| compound | symmetry | system | method | remark | hole mass (harmonic mean over directions) [m_e] |
|---|---|---|---|---|---|
| trigonal Na2BaMgPNO8 | P3, No. 143 | +3.6% uniaxial strain along [11-20] | WC | doubtful | 3.536 |